Calculated properties

Crystal & Space group & Functional & Real permittivity ε′ at 633 nm & Imaginary part of the dielectric function at 633 nm \\
\hline
CaLaPd$_5$Sb$_2$ & P4/mmm, no. 123 & r²SCAN & -2.4 & 14 \\
CaIrSb & Pnma, no. 62 & r²SCAN & -1.2 & 9.2 \\